Computed values

At the r²SCAN+rVV10 level, β-Bi₂Rh(100) surface shows a workfunction of 3.86 eV.